Calculated properties

| compound | symmetry | method | result |
|---|---|---|---|
| Co2Ni5Rh4 | #12 | DFT (r2SCAN) | field gradient Vzz (Co) 2.00 ×10²¹ V/m²; field gradient's asymmetry (Co) 0.42; quadrupole coupling size (Co) 20.3 MHz; highest NQR line (Co) 4.27 MHz |
| Sr2PdZn3Ga4 | #115 | DFT (r2SCAN) | permittivity at 633 nm (ε1) -13; permittivity at 633 nm (ε2) 14 |